First-principles data

[LAK on r2SCAN geometries] low-density amorphous InGaZnO4 (5.24 g/cm³), Zn atom (bonded to 5 O; 3.82 Å from the defect) at an O vacancy holding one H (charge -1; as H on metal; the missing O was bonded to 2 In and 1 Ga; nearest metals In at 1.6 Å, In at 2.0 Å, In at 2.9 Å, In at 3.5 Å and Ga at 3.5 Å) (remark: such values missed their lab check; a learned potential made the glass; metals trap two of the electrons, and in HSE06 such forms are almost never as stable as charge +1): C_Q(⁶⁷Zn) = 8.9 MHz